Computed values

Q: What does r2SCAN+rVV10 give for the reaction Ti-O + H2O → Ti-OH + H-O of one molecule with one Ti-O bond in vitreous TiO₂ (at one 1.92 Å bond picked for a low transition state, with the attacked Ti bonded to 5 O, and the leaving O to 3 Ti at angles of 105° and 114° to the bond, before the molecule comes) (remark: a learned potential made the glass)?
A: The partial charge of the attacked titanium from Bader analysis is 2.29 e and the net Bader charge on the departing O is -1.18 e.